Task: estimate the r2SCAN+D3(BJ) result for BiRhBr6 in C2.
Answer: formation energy -0.87 eV/atom

Task: estimate the MS0 result for the lanthanum cerium nickel oxide LaCeNi2O6 in R32, rhombohedral (remark: doubtful: the cells may be in different spin or electronic states, so their differences needn't come from the stated change).
Answer: formation energy -2.44 eV/atom

Q: What does optB88-vdW give for SnGe2Pb5 in R3m, rhombohedral (remark: doubtful: it includes the strain energy of another functional's geometry)?
A: The formation energy is 0.26 eV/atom.

Q: What does PET-OMAD-S (machine-learned potential) give for Mg2Ge2PSb3 in C2, monoclinic?
A: The formation energy is -0.09 eV/atom.

Q: What does SG4 give for CsClF in I4/mmm?
A: The formation energy is -1.80 eV/atom.

Q: What does rVV10 give for GaAl3N3Bi in P3m1, trigonal?
A: The formation energy is -0.94 eV/atom.

Task: estimate the OFR2 result for B5P3NSb in R3m, rhombohedral (remark: doubtful: it includes the strain energy of another functional's geometry).
Answer: formation energy -0.02 eV/atom

Task: estimate the WC result for the vanadium niobium nitride VNb4N5 in P-6m2, hexagonal.
Answer: formation energy -1.55 eV/atom

Task: estimate the WC result for K6Au2SeS3 in R3, rhombohedral (remark: doubtful: it includes the strain energy of another functional's geometry).
Answer: formation energy -0.96 eV/atom

Task: estimate the rVV10 result for TiSTe in C2/m, monoclinic.
Answer: formation energy -1.03 eV/atom

Q: What does r2SCAN+SOC give for Ge4SSe2Te in C2/m (remark: doubtful: it includes the strain energy of another functional's geometry)?
A: The formation energy is -0.07 eV/atom.

Task: estimate the DFT-r2SCAN result for BaMgZn2Al2 intermetallic in P-3m1, trigonal.
Answer: formation energy -0.22 eV/atom

Task: estimate the DFT-PBEsol result for Sr2Cd2In6O12Te in Fmm2.
Answer: formation energy -1.51 eV/atom

Task: estimate the DFT-r2SCAN result for the aluminum indium gallium oxide AlIn2GaO6 in P-6m2, hexagonal.
Answer: formation energy -2.26 eV/atom

Q: What does PET-MAD-S 1.6 (machine-learned potential) give for LuB2C2 in I4/mcm, tetragonal?
A: The formation energy is -0.52 eV/atom.

Q: What does TPSS give for KLiO in P4/nmm?
A: The formation energy is -1.42 eV/atom.

Q: What does DFT (LDA) give for Pb4O2F2IBr in Cmm2 (remark: doubtful: it includes the strain energy of another functional's geometry)?
A: The formation energy is -1.66 eV/atom.

Q: What does TM give for the magnesium indium tin nitride MgIn2SnN4 in I-42m, tetragonal?
A: The formation energy is -0.21 eV/atom.

Q: What does DFT (LDA) give for BaCdAu2Zn intermetallic in F222, orthorhombic (remark: doubtful: it includes the strain energy of another functional's geometry)?
A: The formation energy is -0.44 eV/atom.

Q: What does PET-OMAD-S (machine-learned potential) give for Cs2ZrBr5Cl in Cm, monoclinic?
A: The formation energy is -1.84 eV/atom.

Q: What does DFT-PBEsol give for BaAl4GeSi2 in P4/mmm, tetragonal?
A: The formation energy is -0.12 eV/atom.

Q: What does DFT-PBEsol give for Ba2CuAl intermetallic in R3m, rhombohedral?
A: The formation energy is -0.09 eV/atom.

Task: estimate the DFT-PBEsol result for CuAu5Ga2 intermetallic in I4/mmm, tetragonal.
Answer: formation energy -0.07 eV/atom

Q: What does DFT-HSE06 give for the hafnium zirconium nickel sulfide HfZrNiS4 in Cm, monoclinic?
A: The formation energy is -1.53 eV/atom.

Q: What does AM05 give for the barium strontium calcium sulfide Ba2SrCaS4 in P2/m, monoclinic?
A: The formation energy is -2.04 eV/atom.

Q: What does optB88-vdW give for Al6P2AsSb3 in P3m1?
A: The formation energy is -0.39 eV/atom.

Q: What does r2SCAN-L give for TaAlSn intermetallic in Imma, orthorhombic?
A: The formation energy is 0.09 eV/atom.

Task: estimate the BEEF-vdW result for MgCdSSe in P6_3mc, hexagonal.
Answer: formation energy -1.02 eV/atom

Task: estimate the DFT-PBEsol result for CaNiSn3 intermetallic in I4mm, tetragonal.
Answer: formation energy -0.42 eV/atom

Task: estimate the PET-MAD-S 1.6 (machine-learned potential) result for ZrAg2In4 intermetallic in P4/mmm, tetragonal.
Answer: formation energy -0.18 eV/atom

Task: estimate the AM05 result for Ca4O3 in P-43m.
Answer: formation energy -2.45 eV/atom

Q: What does DFT (LDA) give for SnCdZnO3 in P-3m1 (remark: doubtful: it includes the strain energy of another functional's geometry)?
A: The formation energy is -1.27 eV/atom.